formula, space group, system, theory, remark, result
CuAg₂Co₂, "I4mm, #107", -, DFT-HSE06, -, DOS near E_F (about ±0.2 eV) 0.222 states/eV per atom; degree of spin polarisation around E_F -6.45 %; largest single-site spin moment (m_max) 2.162 Bohr magnetons
RbCrSe2O8, P-3, -, PET-OMat-S (machine-learned potential), -, Voigt–Reuss–Hill shear modulus 18.61 GPa; Young's modulus (Voigt–Reuss–Hill average) 44.36 GPa; second-order elastic constant C11 64.90 GPa; second-order elastic constant C12 9.67 GPa; second-order elastic constant C13 13.83 GPa; second-order elastic constant C33 27.10 GPa
Na₃ClBr₂, "P3̄m1, #164", -, DFT (LDA), -, CBM effective mass 0.32 m₀
GeO (germanium(II) oxide), "Pmma, #51", -, r²SCAN+D3(BJ), -, DOS near E_F (about ±0.2 eV) 0.022 states/eV per atom
In₃La₄, "R3̄, #148", -, DFT-r2SCAN, -, ΔH_f -0.56 eV per atom
Ga₃Ni₄Mg, "R3̄m, #166", -, r²SCAN-L, -, DOS near E_F (about ±0.2 eV) 0.441 states/eV per atom
La2Si2O7, C2/m, -, DFT-r2SCAN, -, ΔH_f -3.43 eV per atom
AlLaBi₂O₆, "R3, #146", -, r²SCAN+rVV10, -, strong optical absorption onset E_onset at 10 μm⁻¹ 3.520 eV; reflectance at 589 nm 17.66 %; refractive index at 589 nm 2.450; imaginary refractive index (589 nm) 0.000; refractive index at 193 nm 2.074; imaginary refractive index (193 nm) 1.424
BiCu₂CeO₂Se₂, "P4mm, #99", -, DFT-HSE06, doubtful, calculated bandgap energy 0.91 eV
GaAgCu₄, "Cmmm, #65", on the lattice of Au4AgGa, DFT-r2SCAN, -, DOS near E_F (about ±0.2 eV) 0.337 states/eV per atom
Sn₂LiCl₅, "P1, #1", "+3% biaxial strain in the (001) plane, other dimensions held", DFT-HSE06, -, calculated bandgap energy 3.41 eV
Mo₄Hf₃, "I4/mmm, #139", -, PET-MAD-S 1.6 (machine-learned potential), -, second-order elastic constant C44 53.19 GPa; VRH Poisson's ratio 0.325; polycrystalline longitudinal sound velocity 4.302 km s⁻¹; transverse elastic wave velocity in the polycrystal 2.191 km s⁻¹; Debye temperature (elastic) 279.6 K